crystal	space group	system	theory	result
CsRbNaAlH<sub>6</sub>	F-43m, cubic	-0.5% biaxial strain in the (001) plane	PBEsol	lowest optical phonon at the zone centre (negative if imaginary) 85.69 cm⁻¹; mean electronic relative permittivity 3.723; long-wavelength refractive index (mean over directions) 1.929; birefringence (extraordinary less ordinary index) 0.003
ZrS<sub>2</sub>	P6<sub>3</sub>mc, hexagonal	+2% uniaxial strain along [11-20]	HSE06+D3	lowest optical phonon at the zone centre (negative if imaginary) 16.46 cm⁻¹
Z-phase TaCrN	-	-	PET-OMat-S (machine-learned potential)	lowest optical phonon at the zone centre (negative if imaginary) 102.6 cm⁻¹
BiSeBr	P2<sub>1</sub>/m, monoclinic	on the lattice of BiTeBr	LDA	lowest optical phonon at the zone centre (negative if imaginary) 29.61 cm⁻¹
HfMoGe	Pnma	+4.5% biaxial strain in the (100) plane, other dimensions held	PBEsol	lowest optical phonon at the zone centre (negative if imaginary) 69.75 cm⁻¹
YLaCu	Cmcm, orthorhombic	-	WC	lowest optical phonon at the zone centre (negative if imaginary) 59.25 cm⁻¹
SnHgBe2Te4	P3m1	-	PET-MAD-S 1.6 (machine-learned potential)	lowest optical phonon at the zone centre (negative if imaginary) 16.26 cm⁻¹
alpha-O	C2/m, monoclinic	-	HSE06+D3(BJ)	lowest optical phonon at the zone centre (negative if imaginary) 28.83 cm⁻¹
PbSn	R-3m, rhombohedral	-3% uniaxial strain along [1-100], other dimensions held	r2SCAN	lowest optical phonon at the zone centre (negative if imaginary) 19.71 cm⁻¹
LiK<sub>2</sub>AgO<sub>2</sub>	I4/mmm, tetragonal	-	PBEsol	lowest optical phonon at the zone centre (negative if imaginary) 111.2 cm⁻¹; mean lattice thermal conductivity at 300 K 5.190 W/(m K); lattice thermal conductivity across the c axis at 300 K 2.536 W/(m K); lattice thermal conductivity along the c axis at 300 K 10.50 W/(m K); mean lattice thermal conductivity at 300 K with a single isotope of each element 5.244 W/(m K); mean electronic relative permittivity 3.513
Fe<sub>2</sub>PtPd	P4/mmm, tetragonal	+1.6% biaxial strain in the (001) plane	EAM (force field)	lowest optical phonon at the zone centre (negative if imaginary) 115.9 cm⁻¹
Cs<sub>2</sub>La<sub>2</sub>SSe<sub>3</sub>	P3m1, trigonal	-	r2SCAN	lowest optical phonon at the zone centre (negative if imaginary) 31.49 cm⁻¹; mean electronic relative permittivity 4.705; long-wavelength refractive index (mean over directions) 2.169; birefringence (extraordinary less ordinary index) -0.182
2H-ScCuO<sub>2</sub>	P6<sub>3</sub>/mmc, hexagonal	at 7.5 GPa	r2SCAN	lowest optical phonon at the zone centre (negative if imaginary) 35.39 cm⁻¹; mean lattice thermal conductivity at 300 K 20.82 W/(m K); lattice thermal conductivity across the c axis at 300 K 19.62 W/(m K); lattice thermal conductivity along the c axis at 300 K 23.20 W/(m K); mean lattice thermal conductivity at 300 K with a single isotope of each element 21.18 W/(m K)
HfIr<sub>2</sub>Cu	I4/mmm, tetragonal	-	PET-OMat-S (machine-learned potential)	lowest optical phonon at the zone centre (negative if imaginary) 103.7 cm⁻¹
Hf2S	P63/mmc	+0.75% biaxial strain in the (0001) plane	HSE06	lowest optical phonon at the zone centre (negative if imaginary) 81.49 cm⁻¹
AgAlS<sub>2</sub>	P3m1, trigonal	-1% biaxial strain in the (10-10) plane	r2SCAN	lowest optical phonon at the zone centre (negative if imaginary) 38.88 cm⁻¹